According to DD-PBE0 on HSE06 geometries, the Mn–H complex (Mn_Ga–H_i) in wurtzite GaN [P63mc, hexagonal] (charge 0, spin 5/2, about C3v symmetry, nucleus: Mn with 1 H at 1.90 Å and 4 N at 2.00 to 2.46 Å, part of the defect and with the most spin) (remark: transition-metal guests' couplings missed their lab check; the orbital term is left out, and may be large) has a ⁵⁵Mn isotropic hyperfine coupling constant of -14.6 MHz and a ⁵⁵Mn anisotropic hyperfine coupling b (A∥ = a + 2b) of -4.96 MHz.

According to r2SCAN on HSE06 geometries, Mn at the Ga position (MnGa) in monoclinic InGaZnO4 [P2/m, monoclinic] (Ga and Zn ordered in rows, charge -1, spin 5/2, about Cs symmetry, nucleus: Mn with 5 O at 2.06 to 2.27 Å, part of the defect and with the most spin) (remark: transition-metal guests' couplings missed their lab check; the orbital term is left out, and may be large) has a ⁵⁵Mn isotropic hyperfine coupling constant of -119 MHz and a ⁵⁵Mn anisotropic hyperfine coupling b (A∥ = a + 2b) of 0.83 MHz.